crystal  symmetry  case  method  remark  surface energy [J/m²]
Y2Pt2In  P4/mbm  (100) slab, film thickness 11.5 Å  SCAN+rVV10  doubtful: it includes the strain energy of another functional's geometry  1.66
W4Mo3  R3m  (11-20) slab, film thickness 6.7 Å  EAM (force field)  -  2.40